First-principles data

We ran ωB97M-V//ωB97X-D3(BJ) on gaseous MoO(acac)⁺ (triplet, cation of: (acetylacetonato)oxomolybdenum) (remark: the singlet is spin-contaminated, so the true gap may differ much) and found that its Eel(S = 0) − Eel(S = 1) is 0.29 eV.

We ran B2GP-PLYP-D3(BJ)//ωB97X-D3(BJ) on gaseous MoCl5(NMe3)⁻ (triplet, anion of: pentachloro(trimethylamine)molybdenum) (remark: the singlet is spin-contaminated, so the true gap is probably about twice this) and found that its Eel(S = 0) − Eel(S = 1) is 0.37 eV.

We ran r²SCAN-D4//ωB97X-D3(BJ) on gaseous MoCp2 (name: bis(cyclopentadienyl)molybdenum) (remark: the singlet is spin-contaminated, so the true gap is probably about twice this) and found that its Eel(S = 0) − Eel(S = 1) is 0.25 eV.

We ran r²SCAN-D4//ωB97X-D3(BJ) on gaseous ZrBr⁻ (triplet, anion of: zirconium monobromide) (remark: the singlet is spin-contaminated, so the true gap is probably about twice this) and found that its Eel(S = 0) − Eel(S = 1) is 0.23 eV.